{"formula": "V2BC", "sg": "Cmcm", "xc": "DFT (r2SCAN)", "V 3d contribution to N(EF) in states per eV per V atom": 0.88, "B 2p contribution to N(EF) in states per eV per B atom": 0.061, "C 2p contribution to N(EF) in states per eV per C atom": 0.11}
{"formula": "Au3Nb4Zr2C3", "sg": "No. 15", "xc": "DFT (r2SCAN)", "Zr 4d contribution to N(EF) in states per eV per Zr atom": 0.67, "Nb 4d contribution to N(EF) in states per eV per Nb atom": 0.91, "Au 5d contribution to N(EF) in states per eV per Au atom": 0.13, "C 2p contribution to N(EF) in states per eV per C atom": 0.12}
{"formula": "Cu3NiTi8", "sg": "No. 123", "xc": "DFT (r2SCAN)", "Ti 3d contribution to N(EF) in states per eV per Ti atom": 0.48, "Ni 3d contribution to N(EF) in states per eV per Ni atom": 0.53, "Cu 3d contribution to N(EF) in states per eV per Cu atom": 0.068}
{"formula": "AlRh5", "sg": "No. 65", "xc": "DFT (r2SCAN)", "Rh 4d contribution to N(EF) in states per eV per Rh atom": 1.18, "Al 3p contribution to N(EF) in states per eV per Al atom": 0.14}